First-principles data

r2SCAN gives Sr3BiRhO6 in R-3c an electron density of states mass of 12 m_e, an effective density of conduction states at 300 K of 1.1e+21 per cm³, a distance to the next conduction band of 0.00 eV, a hole mass of 2.4 m_e, a hole density of states mass of 4.3 m_e and an effective density of valence states at 300 K of 2.2e+20 per cm³. r2SCAN+U predicts that Sr$_3$Co$_2$CmO$_8$ in Cm has a states at the Fermi level of 0.056 per eV per atom. r2SCAN predicts that YMg$_2$Co in P$\bar{1}$ has a bulk modulus of 49 GPa. HSE06 predicts that TlFeBr$_3$ in Pnma has a calculated band gap of 3.31 eV.